Calculated properties

Formula; Symmetry; System; Functional; Remark; Result
otherwise clean Si(001)-2×1, with its top layer of Ge; -; "reaction AsH* → As* + H* (decomposition of an adsorbed fragment; the group's H moves to a surface Ge atom that is bonded to its site) bridging neighbouring atoms of two dimers in one row (Ge and Ge), 2.36 nm² cell"; RPBE//r²SCAN+rVV10; not checked against measurements; "reaction energy 0.36 eV; reaction energy (to the product, at the best site found) -0.53 eV"
o-hafnium(IV) oxide; #29; N incorporated on the O sublattice neighboring Ti incorporated on the Hf sublattice, charge 0, spin 1/2, on the O site with 3 Hf at a mean 2.10 Å, about C1 symmetry, nucleus: O with 3 Hf at 2.04 to 2.15 Å, 2.86 Å from the atom with the most spin; HSE; "this charge is never the stable one; the electron may be partly the host's own"; "isotropic ¹⁷O hyperfine coupling a -6.89 MHz; axial ¹⁷O hyperfine coupling b (A∥ = a + 2b) -3.09 MHz; quadrupole coupling eQVzz/h of ¹⁷O 2.03 MHz; field-gradient asymmetry η 0.74; net spin on the atom (in its Voronoi cell) 0.017 electrons; net s spin on the atom (in its PAW sphere) 0.001 electrons"
silicon carbodiimide nitride (Si2CN4); #41; Sn incorporated on the Si sublattice; HSE; a further charge may be stable; "highest stable charge 0.00 e; lowest stable charge -2 e"
cobalt metal (Co); #194; brittle cleavage on a (0001) plane containing an interstitial fluorine layer, 4.78 F per nm² or 1 per 4 primitive cells of the plane, neutral cell, cut between atomic planes 1.98 Å apart; r²SCAN on rescaled PBEsol geometries; not checked against measurements; "change in the relaxed work of separation per F atom (its segregation energy from the crystal to the new surface, negative if it embrittles) -4.78 eV; relative change in the relaxed work of separation (from the pure crystal's) -82.7 %; relaxed work of separation (both faces together) 0.758 J/m²"
formation of Ir(SiH3)2Cl3 from IrCl3 and Si2H6 by gas-phase oxidative addition; -; -; transition-state theory with Eckart tunneling on PBE0-D3(BJ)//ωB97X-D3(BJ); "the same calculation in ωB97M-V missed its lab check on rates; in ωB97M-V at 300 °C it's limited by collisions, so only an upper bound; needs a change of spin, so may be far slower; overstated, as the saddle lies below the reactants; may be far slower at low pressure; strong spin-orbit coupling is left out"; "log10 of the rate constant in cm³ molecule⁻¹ s⁻¹ (100 °C, triplet path, high-pressure limit) -9.5; log10 of the rate constant in cm³ molecule⁻¹ s⁻¹ (200 °C, triplet path, high-pressure limit) -9.5; log10 of the rate constant in cm³ molecule⁻¹ s⁻¹ (300 °C, triplet path, high-pressure limit) -9.4; log10 of the rate constant in cm³ molecule⁻¹ s⁻¹ (400 °C, triplet path, high-pressure limit) -9.4"
otherwise H-covered GaN(0001); -; "reaction H2O(g) + C2H5* → OH* + C2H6(g) (exchange with a surface group; the molecule's H atom bonds to the surface group's C atom, and the rest of the molecule stays on the surface) at a surface Ga atom, H on three top atoms in four, a neighbouring Ga bears H, 1.05 nm² cell"; RPBE//r²SCAN+rVV10; not checked against measurements; "activation barrier (from the adsorbed state) 0.82 eV; transition-state energy (relative to the separated reactants) 0.12 eV; reverse barrier (from the adsorbed products) 0.79 eV"
amorphous SiO2 with 4.1 OH per nm²; -; "band of the symmetric C-H stretch of CH3 bonded to C (the lower in wavenumber of 2 such; one mode per cell) at the reacting site before the step (O)2Hf(NEtMe)2* + H2O → (O)2Hf(NEtMe)(OH)* + HNEtMe (earlier: Hf(NEtMe)4 binds at O-H and loses NEtMe as HNEtMe, then the grafted group loses NEtMe as HNEtMe to another O-H), 1.5 nm² cell"; rev-vdW-DF2; one small patch, and a learned potential made the glass; mean length of the stretching bonds 1.106 Å
amorphous indium gallium zinc oxide with an atomic ratio of In:Ga:Zn = 3:1:1; -; "O atom (bonded to 4 In; 3.26 Å from the defect) at interstitial H (charge +1; as a hydroxyl; nearest metals In at 2.6 Å, Ga at 2.7 Å, In at 2.7 Å, In at 2.9 Å and In at 3.0 Å)"; r²SCAN; "not checked against measurements; a learned potential made the glass; without the cell's charged background, about 0.2 eV higher per unit of positive charge; with the core hole its sign may differ"; "initial-state O 1s binding-energy shift (relative to its element's mean in the defect-free film) 0.43 eV; initial-state O 1s binding-energy shift (relative to the same atom without the defect) 0.32 eV"
a-Ta2O5 with OH coverage of 4.7 nm⁻²; -; "C atom (in C3H7AlO; bonded to H, O and 2 C) of the adsorbed product of the step O-H* + O-AlMe(OiPr)* → (O)2Al(OiPr)* + CH4 (earlier: AlMe2(OiPr) monomer binds at O-H and loses Me as CH4), coverage 0.79 per nm²"; r²SCAN ΔSCF on r²SCAN+rVV10 geometries; "not checked against measurements; one small patch, and a learned potential made the glass; the surface is metastable, as it has a lower form; the product may have lower forms"; "core-level C 1s binding-energy shift (relative to C bonded to H, O and 2 C in gaseous AlMe2(OiPr)) -0.75 eV; initial-state part of the C 1s shift (relative to C bonded to H, O and 2 C in gaseous AlMe2(OiPr)) 0.15 eV; final-state (screening) part of the C 1s shift (relative to C bonded to H, O and 2 C in gaseous AlMe2(OiPr)) -0.90 eV"
the reaction SiH4* → SiH3* + H* on Rh(111) precovered with 2.5 Me-amd per nm²; -; 1.57 nm² cell, Me-amd: N,N'-dimethylacetamidinate; harmonic transition-state theory on optB88-vdW//rev-vdW-DF2; "the same calculation in rev-vdW-DF2 missed its lab check on clean surfaces' barriers; it may split as it lands; the path may rise further; only an estimate, as no saddle converged"; "log10 of the forward rate constant in s⁻¹ (200 °C) 10.6; log10 of the forward rate constant in s⁻¹ (300 °C) 10.8; log10 of the forward rate constant in s⁻¹ (400 °C) 10.9"
the third transition state in the aqueous cleavage of the Si-Si bond of SiH2(SiH3)-SiH3 (a cluster model of silicon) by HF2⁻; -; "2 further explicit waters, etchant at 1 mol/L, associative path; at this point: Si-O forms and 2 H transfers"; B3LYP-D4/C-PCM; -; "Si-Si distance (bond to the leaving group) 4.023 Å; magnitude of the imaginary frequency 569 cm-1; Si-O distance (forming bond) 2.514 Å; angle between the forming bond and the bond to the leaving group 100 degrees"
aqueous reaction Si(CH3)(OH)2-OSiH3 + H2O (Si–O cleavage, low-k organosilicate cluster model); -; no further explicit waters, etchant at 1 mol/L, an alternative to the lowest path found, direct path with no adduct; PBE0-D3(BJ)/SMD//B3LYP-D4; this method missed its lab check; Gibbs energy barrier at 25 °C (largest rise from the reactants or any minimum reached first) 148.2 kJ/mol
N2H4* dissociation to NH2NH* + H* on NH/Ru(10-15) with 8.9 NH species/nm²; -; 1.35 nm² cell; harmonic transition-state theory on RPBE//rev-vdW-DF2; -; "log10 of the forward rate constant in s⁻¹ (200 °C) 3.1; log10 of the forward rate constant in s⁻¹ (300 °C) 4.7; log10 of the forward rate constant in s⁻¹ (400 °C) 5.8; log10 of the backward rate constant in s⁻¹ (300 °C, per site at unit coverages) 7.3"
gas-phase abstraction Rh(MeCp)(chd) + Cl → Rh(cyclo[C(CH2)CHCHCHCH])(chd) + HCl; -; chd: 1,3-cyclohexadiene; transition-state theory with Eckart tunneling on PW6B95-D3(BJ)//ωB97X-D3(BJ); "not checked against measurements; in ωB97M-V at 300 °C it's limited by collisions, so only an upper bound; a lower saddle may exist; overstated, as the saddle lies below the reactants; the pair may be trapped as a complex"; "log10 of the rate constant in cm³ molecule⁻¹ s⁻¹ (100 °C, high-pressure limit) -9.4; log10 of the rate constant in cm³ molecule⁻¹ s⁻¹ (200 °C, high-pressure limit) -9.4; log10 of the rate constant in cm³ molecule⁻¹ s⁻¹ (300 °C, high-pressure limit) -9.3; log10 of the rate constant in cm³ molecule⁻¹ s⁻¹ (400 °C, high-pressure limit) -9.3"
zinc-blende gallium monoarsenide; -; Be incorporated on the Ga sublattice neighboring an As-site vacancy, charge -1, spin 1/2, about Cs symmetry, nucleus: Ga with 3 As at 2.51 to 2.64 Å and 1 Ga at 2.85 Å, 3.55 Å from the atom with the most spin, mean of 2 alike; HSE; "this charge is never the stable one; the isotropic part lacks core polarization"; "isotropic ⁶⁹Ga hyperfine coupling a 225 MHz; axial ⁶⁹Ga hyperfine coupling b (A∥ = a + 2b) 8.69 MHz"
the aqueous cleavage of the In-O bond of In(OH)2(H2O)-OSi(OH)3 (a cluster model of a silicate of In) by HF with H3O⁺; -; 3 further explicit waters, etchant at 1 mol/L, its parts already together, a path on which the metal first binds the new group; PBE0-D3(BJ)/SMD//B3LYP-D4; "this method missed its lab check; includes the metal's uptake of water; the metal may hold too few waters; forms with a further bridge, which can be much lower, were left out"; "Gibbs energy of the reactant complex relative to the separated reactants (25 °C) -86.1 kJ/mol; Gibbs energy of the first transition state relative to the separated reactants (In-F forms, 25 °C) -56.9 kJ/mol; Gibbs energy of the first intermediate relative to the separated reactants (with the bond whole and a new group other than water on the metal, 25 °C) -93.7 kJ/mol; Gibbs energy of the second transition state relative to the separated reactants (2 H transfers, 25 °C) -74.3 kJ/mol; Gibbs energy of the second intermediate relative to the separated reactants (with the bond whole and a new group other than water on the metal, 25 °C) -74.9 kJ/mol; Gibbs energy of the third transition state relative to the separated reactants (In-O breaks, 25 °C) -46.5 kJ/mol"
surface step AlH(acac)* → AlH* + acac* on the Pt(111) surface; -; acac: acetylacetonate; harmonic transition-state theory on r²SCAN+rVV10//rev-vdW-DF2; "the same calculation in rev-vdW-DF2 missed its lab check on barriers; a pose with a barely broken bond is lower; DFT didn't follow the whole path"; "log10 of the forward rate constant in s⁻¹ (200 °C) -0.3; log10 of the forward rate constant in s⁻¹ (300 °C) 2.3; log10 of the forward rate constant in s⁻¹ (400 °C) 4.1"
adsorbed CH3 on the Si-terminated (10-12) surface of NbSi2 at a preadsorbed Si coverage of 15.6 atoms nm⁻²; -; 1.53 nm² cell; rev-vdW-DF2; "the surface itself rearranges; the layer rearranges into a lower form than its reference; an adsorbed state may be short-lived; the layer has a lower arrangement that the search missed; the layer is metastable"; "shortest bond from adsorbate C to surface Si 1.89 Å; C-H bond length within the adsorbate 1.10 Å"
titanium(IV) carbide (TiC); #225; vacancy-mediated migration of Hf, on Ti's site, paired with a vacancy of Ti, rich limits set by the pure elements or spontaneous vacancies, ignoring other compounds; RPBE on r²SCAN geometries; "the same calculation in r2SCAN missed its lab check; a lower path may be missing; diffusion in real samples may be far faster"; "activation energy of diffusion with equilibrium vacancies (Ti-rich) 9.76 eV; activation energy of diffusion with equilibrium vacancies (C-rich) 9.26 eV"
amorphous indium gallium zinc oxide with an atomic ratio of In:Ga:Zn = 2:1:3; -; Zn atom (bonded to 4 O at 1.89 to 2.04 Å), defect-free, quenched sample 3; LAK on r²SCAN geometries; "such values missed their lab check; a learned potential made the glass"; quadrupole coupling C_Q of ⁶⁷Zn 21.1 MHz
(CH3)3CNH2(ad) on an Ir(111) slab preloaded with 1.9 C5H4Et groups per nm²; -; 1.61 nm² cell; rev-vdW-DF2; "this method missed its lab check on clean surfaces; the clean surface's cell may differ in width"; change in adsorption energy from the clean surface (positive if weaker) 0.25 eV
(-111) crystal plane of beta-phase ZrF4, as a surface; -; reaction Zr* + 4 F* + 2 H(Me2amd)(g) → Zr vacancy + ZrF2(Me2amd)2(g) + 2 HF(g) (Me2amd = N,N'-dimethylacetamidinate) at a top Zr atom (originally bonded to 6 F), 1.80 nm² cell; rev-vdW-DF2//r²SCAN+rVV10; r2SCAN+rVV10 missed its lab check on which materials etch; overall reaction energy per atom removed 2.91 eV
gaseous NbCl4(OSiMe3); -; name: tetrachloro(trimethylsiloxo)niobium; binary-encounter-Bethe (BEB) theory on G0W0 levels//ωB97X-D3(BJ); not checked against measurements; "electron-impact ionization rate coefficient (Maxwellian electrons, kT = 2 eV) 5.9e-16 m³/s; electron-impact ionization rate coefficient (Maxwellian electrons, kT = 3 eV) 5.7e-15 m³/s; electron-impact ionization rate coefficient (Maxwellian electrons, kT = 5 eV) 4.1e-14 m³/s; electron-impact ionization rate coefficient (Maxwellian electrons, kT = 10 eV) 2.2e-13 m³/s"
V_N–O complex near the interface of SiO2 with Si3N4; -; 0.7 Å into the amorphous Si3N4 from interface 1; HSE; "one site in one model; a metastable level; this method missed its lab check"; "transition level above valence band of amorphous Si3N4 (+1/0) 3.44 eV; transition level above valence band of amorphous Si3N4 (0/-1) 3.12 eV"